DFT results

Task: estimate the HSE06 result for a neutral Ga antisite on the Sn site in Ga6AlSn (space group P4/mmm, no. 123) (32-atom supercell, referenced to the pure elements) (remark: doubtful: it includes the strain energy of another functional's geometry).
Answer: formation energy E_f -0.29 eV

Q: What does SevenNet-l3i5 (machine-learned potential) give for a neutral Zn antisite on the Cd site (site 2 of 4) in Cd4ZnSTe4 (space group Cm, no. 8) (30-atom supercell, referenced to the pure elements)?
A: The formation energy E_f is -0.01 eV.

Task: estimate the r²SCAN-L result for a neutral Hf-on-Ge antisite in Hf2NbGe (space group P4/mmm) (32-atom cell, from the pure elements) (remark: doubtful: it includes the strain energy of another functional's geometry).
Answer: formation energy E_f 2.15 eV

Q: What does r²SCAN+rVV10 give for the neutral Mn vacancy (site 3 of 4) in Nb3WMn8 (space group P3m1, no. 156) (36-atom supercell, referenced to the pure elements)?
A: The formation energy E_f is 2.11 eV.

Q: What does PBEsol give for a neutral Ge vacancy (site 1 of 5) in Ge5Si5C2 (space group P1) (48-atom cell, from the pure elements)?
A: The formation energy E_f is -0.48 eV.

Q: What does r²SCAN+SOC give for a neutral Mo antisite on the Hf site (site 3 of 3) in Hf3MoC2Si2 (space group P3m1, no. 156) (32-atom supercell, referenced to the pure elements)?
A: The formation energy E_f is 1.60 eV.

Task: estimate the r²SCAN+SOC result for the neutral Ir vacancy (next to 12 Ir) in Ir3Ni (space group P-6m2, no. 187) (36-atom supercell, Ir-rich conditions) (remark: doubtful: it includes the strain energy of another functional's geometry).
Answer: formation energy E_f 0.86 eV

Q: What does PBEsol give for the neutral O vacancy in BaSrCaFeO6 (space group F-43m, no. 216) (30-atom supercell, referenced to the pure elements)?
A: The formation energy E_f is -0.09 eV.

Task: estimate the r²SCAN result for the neutral Ga vacancy (5-fold site) in LaRhGa6 (space group P4/mmm, no. 123) (32-atom supercell, referenced to the pure elements).
Answer: formation energy E_f 1.14 eV

Q: What does HSE06 give for a neutral Ta-on-Cr antisite in Ta2CrFe3 (space group R-3m) (24-atom cell, from the pure elements) (remark: doubtful: it includes the strain energy of another functional's geometry)?
A: The formation energy E_f is 0.11 eV.

Q: What does r²SCAN give for a neutral Se antisite on the Te site in Sn3TeSe3 (space group P2_1/m, no. 11) (28-atom supercell, referenced to the pure elements)?
A: The formation energy E_f is -0.38 eV.

Task: estimate the PBEsol result for a neutral Pd-on-Sb antisite (5-fold site) in La2Pd4Sb3As (space group P-4m2) (30-atom cell, from the pure elements).
Answer: formation energy E_f 2.39 eV